Computed values

Compound	Space group	Theory	Linear specific heat coefficient [mJ/(mol K²)]
intermetallic Zr3Nb4Zn	P4/mmm	PBEsol with the coupling to phonons	38.66